* Li4Ba2SrCaP4 in C2/m: GGA-PBEsol density 3.449 g/cm3, average nearest-neighbour interatomic distance 2.733 Å, lattice parameter a 17.62 Å, b lattice parameter 4.400 Å, length of lattice vector c 7.630 Å, angle between the a and c axes of the conventional cell 115.6 deg
* InGa2P2Sb in Cm: r²SCAN density 4.928 g/cm3, average nearest-neighbour interatomic distance 2.450 Å, lattice parameter a 15.40 Å, b lattice parameter 4.085 Å, length of lattice vector c 9.752 Å, angle between the a and c axes of the conventional cell 105.7 deg
* Ge2SbTe2Se in Pm: r2SCAN+rVV10 density 5.791 g/cm3, average nearest-neighbour interatomic distance 2.661 Å, lattice parameter a 8.510 Å, b lattice parameter 3.894 Å, length of lattice vector c 10.40 Å, angle between the a and c axes of the conventional cell 90.18 deg
* In10AlGaP12 in Cm: HSE density 4.523 g/cm3, average nearest-neighbour interatomic distance 2.489 Å, lattice parameter a 14.28 Å, b lattice parameter 8.234 Å, length of lattice vector c 12.36 Å, angle between the a and c axes of the conventional cell 125.2 deg
* Ca2PdPtIn in C2: r²SCAN density 7.245 g/cm3, average nearest-neighbour interatomic distance 2.821 Å, lattice parameter a 10.14 Å, b lattice parameter 5.702 Å, length of lattice vector c 8.137 Å, angle between the a and c axes of the conventional cell 104.7 deg
* TaNb3Cr4B8 in Cm: r²SCAN density 7.929 g/cm3, average nearest-neighbour interatomic distance 2.039 Å, lattice parameter a 8.894 Å, b lattice parameter 6.065 Å, length of lattice vector c 6.272 Å, angle between the a and c axes of the conventional cell 111.0 deg
* Mg4HfZrTi2O12 in R3: r²SCAN density 5.052 g/cm3, average nearest-neighbour interatomic distance 1.967 Å, lattice parameter a 5.165 Å, length of lattice vector c 27.94 Å, Zr–neighbour distance averaged over the 6 closest atoms 2.104 Å, Hf–neighbour distance averaged over the 6 closest atoms 2.085 Å
* galaxite (manganese aluminate): HSE (remark: not the ground state) density 4.164 g/cm3, average nearest-neighbour interatomic distance 1.937 Å, lattice parameter a 8.201 Å, Mn–neighbour distance averaged over the 4 closest atoms 2.010 Å; vs measured: density 4.04 g/cm³ (galaxite, natural mineral), a = 8.271 Å (spinel)